r²SCAN run on low-density amorphous InGaZnO4 (5.53 g/cm³), O atom (bonded to 1 In, 1 Ga and 1 Zn; 3.77 Å from the defect) at interstitial H (charge -1; as a hydroxyl; nearest metals Zn at 2.4 Å, Ga at 2.4 Å, Ga at 2.5 Å, Ga at 2.6 Å and In at 2.7 Å) (remark: not checked against measurements; a learned potential made the glass; metals trap two of the electrons, and in HSE06 such forms are almost never as stable as charge +1; includes a lasting rearrangement of the glass; without the cell's charged background, about 0.2 eV higher per unit of positive charge; with the core hole its sign may differ) finished: ΔEB(O 1s, initial state) with respect to the pristine-film O average = 0.07 eV, O 1s binding energy shift in the initial-state approximation, relative to the same atom without the defect = -0.06 eV